Simulation summary

[RPBE//r2SCAN+rVV10] Ni(111) with an adatom, reaction Ni* + 3 CO(g) → Ni(CO)3(g) at the added Ni atom (originally bonded to 3 Ni), 1.30 nm² cell (remark: not checked against measurements): overall reaction energy per atom removed = -2.59 eV
[HSE06 on r2SCAN geometries] amorphous In-Ga-Zn-O (In:Ga:Zn = 4:1:1), In atom (neighbours O at 2.03, 2.09, 2.10, 2.17 and 2.22 Å; nearest metal In at 3.14 Å; 2.25 Å from the defect) at an O vacancy with one H 2.9 Å away (charge 0; as H on metal; the missing O was bonded to 3 In and 1 Zn; the metals nearest to the vacant site are In at 2.1 Å, In at 2.2 Å, Zn at 2.3 Å, In at 2.3 Å and In at 3.6 Å) (remark: not checked against measurements; a learned potential made the glass; it may ionize in a larger cell; this method's Ga and In couplings were 30 to 70% too small in two measured radicals; the isotropic part lacks core polarization; this form is never the stable one in HSE06): ¹¹⁵In isotropic hyperfine coupling constant = 292 MHz, ¹¹⁵In hyperfine coupling tensor principal component (smallest in magnitude) = 278 MHz, middle eigenvalue of the In-115 hyperfine matrix (ordered by magnitude) = 279 MHz, strongest principal hyperfine coupling to the indium-115 nucleus = 319 MHz
[r2SCAN] Nb in Im-3m, interstitial H, 108-site supercell (remark: not checked against measurements): E_f(off-center H_Nb) − E_f(this site), with any replaced atom at its bulk chemical potential = 2.48 eV
[r2SCAN on r2SCAN+rVV10 geometries] amorphous HfO2 with 6.7 OH per nm², surface O atom (bonded to H and Hf, and to Ge of the adsorbate; 0.1 Å below the adsorbate-free surface's top heavy atom; one of 2 alike) beside intact adsorbed GeCl4, coverage 0.84 per nm² (remark: one small patch, and a learned potential made the glass; at best metastable, as a reacted form is lower): ground-state q_Bader(O) = -1.32 e, Q_Bader of O (final state, incl. core-hole charge) = -0.83 e, initial-state ΔBE(O 1s) range across like atoms (max − min) = 0.11 eV
[DD-RSH-CAM] stibnite antimony trisulfide in Pnma, carbon interstitial: d_NN(C–S) at q = +4 = 1.68 Å, d_NN(C–S) at q = +2 = 1.79 Å, d_NN(C–S) at q = -2 = 1.74 Å
[HSE06 on r2SCAN geometries] amorphous In-Ga-Zn-O (In:Ga:Zn = 2:3:1), In atom (bonded to 4 O at 2.01 to 2.12 Å), undefected host, quenched structure no. 6 (remark: such values missed their lab check, which had only other elements; a learned potential made the glass): ¹¹⁵In C_Q = 217 MHz
[rev-vdW-DF2] adsorbed acetylacetonato complex RhO(acac) on Rh(100), acac: acetylacetonate: shortest Rh-Rh bond length at the adsorbate/surface interface = 2.55 Å, shortest C–Rh bond length between adsorbate and surface = 2.17 Å, shortest O–Rh bond length between adsorbate and surface = 1.99 Å, longest intra-adsorbate C-C bond length = 1.52 Å, maximum Rh-O bond length within the adsorbate = 2.04 Å, maximum C-O bond length within the adsorbate = 1.39 Å
[transition-state theory on r2SCAN+rVV10] hydrogen-free a-SiOC containing 9 at.% carbon (Si₄₂C₁₀O₆₄ cell), reaction Si-C + HCl → Si-Cl + H-C of one molecule with one Si-C bond, attack at Si bearing 2 O and 2 C, at one 1.88 Å bond selected for a low-energy TS, leaving C attached to 4 Si with its other bonds at 87°, 109° and 139° to this one (remark: not checked against measurements; the glass is a bond-switching model; rough, as the saddle's unstable mode wasn't resolved; no tunnelling or back reaction): log₁₀ A (pre-exponential factor A in s⁻¹, with zero-point correction, 900 °C) = 11.7
[HSE06] rutile titanium dioxide in P4₂/mnm, oxygen-site vacancy, N↑ − N↓ equivalent to 0 μB at q = +2 and 1 μB at q = +1 (remark: depends on the cell's size; such values missed their lab check): Franck–Condon shift d_FC in charge state +2, from the geometry of charge state +1 = 0.91 eV, electron–phonon coupling strength (Huang–Rhys factor) in charge state +2, from the geometry of charge state +1 = 18, accepting-mode phonon energy ħΩ for charge state +2, along the +2/+1 configuration coordinate = 43 meV, accepting-mode phonon energy ħΩ for charge state +1, along the +2/+1 configuration coordinate = 38 meV
[HSE06 on r2SCAN geometries] anatase TiO₂ (I41/amd) doped with Sn on 6.25% of the Ti sites (1.8×10²¹ cm⁻³), periodically repeated neutral dopants, lattice constants fixed at the undoped r2SCAN values, no SOC (remark: this method missed its lab check): computed E_g(doped) − E_g(undoped), taken between host-like band edges = 0.095 eV
[BEEF-vdW on rev-vdW-DF2 geometries] bare Al(111), ordered monolayer of the alcohol C4H10O (R-OH → RO* + ½ H2, R = butyl), 4.84 molecules per nm², 1 per cell (remark: this kind of calculation missed its lab check; such changes were mostly too negative; a thicker slab binds a little more weakly): coating-induced work function change = -1.60 eV
[r2SCAN] silicon carbide in F-43m, Ni_Si at the C core of the 90° Shockley partial dislocation, Burgers vector 1/6⟨112⟩, line along ⟨110⟩, glide plane (111), core structure: glide set, with the double-period reconstruction, one defect per 12.3 Å of line (remark: this method missed its lab check in Si): defect–dislocation interaction energy at E_F = E_g/2 above the VBM, attraction counted as positive, charge 0 at the core and -1 in bulk = 1.40 eV, binding energy to the dislocation in charge state 0 (positive = attractive) = 1.40 eV, binding energy to the dislocation in charge state -1 (positive = attractive) = 1.26 eV